{"formula": "orthorhombic SrGaAlTe2S2", "sg": "Pnc2, orthorhombic", "xc": "WC", "enthalpy of mixing ΔH_mix from the P4/nbm end members SrGaAlTe4 and SrGaAlS4 [meV/atom]": 45.67}
{"formula": "triclinic Sr2Ga2Al2Te5S3", "sg": "P1, triclinic", "xc": "HSE06 hybrid DFT", "remark": "doubtful: it includes the strain energy of another functional's geometry", "enthalpy of mixing ΔH_mix from the P4/nbm end members SrGaAlTe4 and SrGaAlS4 [meV/atom]": 37.80}